orthorhombic intermetallic Mg2Zn (Ibam, No. 72) by r2SCAN → net magnetic moment μ 0.00 μ_B/atom
Nb14O17 (Cmmm) by r2SCAN → net magnetic moment μ 0.00 μ_B/atom
Ac3GeS2 (C2/c) by r2SCAN → net magnetic moment μ 0.00 μ_B/atom
WMo2C2O2 (R-3m) by r2SCAN → net magnetic moment μ 0.00 μ_B/atom
rhombohedral CaHgO2 (calcium mercury oxide) (R-3m, No. 166) by r²SCAN+rVV10 → net magnetic moment μ 0.00 μ_B/atom
monoclinic Ac2Si2S7 (P2_1/c, No. 14) by r2SCAN → net magnetic moment μ 0.00 μ_B/atom
rhombohedral Ta(SeO3)F3 (R-3, No. 148) by vdW-DF-cx → net magnetic moment μ 0.00 μ_B/atom
hexagonal ReB3 (rhenium boride) (P-6m2, No. 187) by r2SCAN → net magnetic moment μ 0.00 μ_B/atom
tetragonal CsAlTe2 (cesium aluminum telluride) (I-42d, No. 122) by HSE06+D3 → net magnetic moment μ 0.00 μ_B/atom
monoclinic Pb3BiRu4O13 (lead bismuth ruthenium oxide) (Cm, No. 8) by r2SCAN → net magnetic moment μ 0.01 μ_B/atom
monoclinic SnNb2SeS4 (P2_1/c, No. 14) by r²SCAN+rVV10 → net magnetic moment μ 0.00 μ_B/atom
orthorhombic TlInTaWO6 (Imma, No. 74) by r2SCAN (remark: the magnetic order is undecided) → net magnetic moment μ 0.05 μ_B/atom
tetragonal intermetallic CsAuIn4 (P4/nmm, No. 129) by r²SCAN+rVV10 → net magnetic moment μ 0.00 μ_B/atom
orthorhombic TaNiAs (tantalum nickel arsenide) (Pnma, No. 62) by r2SCAN → net magnetic moment μ 0.00 μ_B/atom
HfBi2 (Pnnm) by r²SCAN+rVV10 → net magnetic moment μ 0.00 μ_B/atom
Ba6RuO8 (I4/mmm) by r2SCAN (remark: the magnetic order is undecided) → net magnetic moment μ 0.13 μ_B/atom